First-principles data

compound; space group; system; theory; orientationally averaged effective hole mass (harmonic average) [m0]; energy difference ΔE with respect to the unstrained lattice [meV per atom]; uniaxial tensile stress (negative in compression) [GPa]
hexagonal CsMgCl3; P63/mmc; +1.5% uniaxial strain along [0001], other dimensions held; r2SCAN+rVV10; 1.890; 0.936; 0.931